First-principles data

r2SCAN+rVV10 on rescaled rev-vdW-DF2 geometries run on Ti in place of one Ta atom 4.6 Å below the Ta(110) surface (remark: the same calculation in rev-vdW-DF2 missed its lab check on pure metals) finished: substitutional energy of Ti at the Ta site (μ_Ti and μ_Ta from the pure solids) = 0.17 eV